DFT results

1. hafnon (HfSiO4), La–Si complex (La_Hf–Si_Hf): PBE0 (remark: the host may rearrange around La_Hf–Si_Hf(+1)) pair binding energy (positive if bound) for La_Hf^0 + Si_Hf^+ → (La_Hf-Si_Hf)^+ 1.06 eV
2. HfZrO4 in Pc, monoclinic, Sc–vacancy complex (Sc_Hf–v_O), alloy in an ordered configuration: HSE06 pair binding energy (positive if bound) for Fermi level in the middle of the gap 0.77 eV, pair binding energy (positive if bound) for Fermi level at the conduction band minimum -0.28 eV, pair binding energy (positive if bound) for neutral defects 3.57 eV
3. α-quartz SiO2 in P3221, trigonal, S–vacancy complex (S_O–v_O): HSE06 (remark: S_O–v_O(+2) has rearranged away from the named sites; S_O–v_O(+2) may not be converged) pair binding energy (positive if bound) for S_O^0 + v_O^2+ → (S_O-v_O)^2+ 0.87 eV
4. wurtzite GaN in P63mc, Cd on Ga's site next to interstitial Li: HSE06 pair binding energy (positive if bound) for Cd_Ga^0 + Li_i^+ → (Cd_Ga-Li_i)^+ 0.16 eV, pair binding energy (positive if bound) for Cd_Ga^- + Li_i^+ → (Cd_Ga-Li_i)^0 0.61 eV
5. rutile GeO2 in P42/mnm, tetragonal, F–vacancy complex (F_O–v_Ge): r²SCAN (remark: F_O–v_Ge(+1) can rearrange into a lower defect; the host may rearrange around F_O–v_Ge(+1); F_O–v_Ge can rearrange into a lower defect; v_Ge(0) can rearrange into a lower defect; the host may rearrange around v_Ge(0); v_Ge can rearrange into a lower defect) pair binding energy (positive if bound) for F_O^+ + v_Ge^0 → (F_O-v_Ge)^+ 1.13 eV
6. 4H-SiC in P63mc, interstitial H next to interstitial N: HSE06 (remark: N_i can rearrange into a lower defect) pair binding energy (positive if bound) for Fermi level at the valence band maximum 1.01 eV, pair binding energy (positive if bound) for Fermi level in the middle of the gap 3.05 eV, pair binding energy (positive if bound) for Fermi level at the conduction band minimum 0.78 eV, pair binding energy (positive if bound) for neutral defects 3.81 eV
7. α-Al2O3 in R-3c, rhombohedral, Ca–vacancy complex (Ca_Al–v_Al): HSE06 (remark: Ca_Al–v_Al(+2) can rearrange into a lower defect; the host may rearrange around Ca_Al–v_Al(+2); Ca_Al–v_Al can rearrange into a lower defect; v_Al(+2) can rearrange into a lower defect; the host may rearrange around v_Al(+2); v_Al can rearrange into a lower defect) pair binding energy (positive if bound) for Ca_Al^0 + v_Al^2+ → (Ca_Al-v_Al)^2+ 1.42 eV
8. monoclinic ZrO2 in P21/c, monoclinic, C–Y complex (C_O–Y_Zr): r²SCAN pair binding energy (positive if bound) for C_O^3+ + Y_Zr^- → (C_O-Y_Zr)^2+ 0.87 eV, pair binding energy (positive if bound) for C_O^+ + Y_Zr^- → (C_O-Y_Zr)^0 0.37 eV, pair binding energy (positive if bound) for C_O^0 + Y_Zr^- → (C_O-Y_Zr)^- 0.16 eV, pair binding energy (positive if bound) for C_O^2- + Y_Zr^- → (C_O-Y_Zr)^3- -0.78 eV
9. monoclinic HfO2 in P21/c, Al on Hf's site next to S on O's site: HSE06 (remark: Al_Hf–S_O(+7) has rearranged away from the named sites; the host may rearrange around Al_Hf–S_O(+7); Al_Hf–S_O(+7) may not be converged; the host may rearrange around Al_Hf(+1); the host may rearrange around S_O(+6); S_O(+6) may not be converged; a level of Al_Hf–S_O may be missing) pair binding energy (positive if bound) for Al_Hf^+ + S_O^6+ → (Al_Hf-S_O)^7+ 3.65 eV
10. monoclinic Ga2O3, Be–N complex (Be_Ga–N_O): r²SCAN (remark: Be_Ga–N_O(+4) has rearranged away from the named sites; Be_Ga–N_O(+4) may not be converged; the host may rearrange around Be_Ga–N_O(+4)) pair binding energy (positive if bound) for Be_Ga^0 + N_O^4+ → (Be_Ga-N_O)^4+ 2.20 eV
11. InGaZnO4 in P2/m, Ga on Zn's site next to a vacancy of In, an ordered alloy: r²SCAN (remark: the host may rearrange around Ga_Zn–v_In(+1); Ga_Zn–v_In can rearrange into a lower defect; the host may rearrange around v_In(0)) pair binding energy (positive if bound) for Ga_Zn^+ + v_In^0 → (Ga_Zn-v_In)^+ 0.02 eV
12. wurtzite AlN in P63mc, Ge on Al's site next to interstitial H: HSE06 pair binding energy (positive if bound) for Ge_Al^+ + H_i^+ → (Ge_Al-H_i)^2+ -0.51 eV, pair binding energy (positive if bound) for Ge_Al^+ + H_i^- → (Ge_Al-H_i)^0 0.57 eV, pair binding energy (positive if bound) for Ge_Al^- + H_i^- → (Ge_Al-H_i)^2- -0.11 eV